| Crystal | Space group | Functional | Result |
|---|---|---|---|
| tetragonal Ag$_3$Se$_2$ | P-42$_1$m | r²SCAN | site moments (Se) 0.12 μB |
| Cs3PbU3Se8 | R-3m | r2SCAN+rVV10 | site moments (U) 2.25 μB |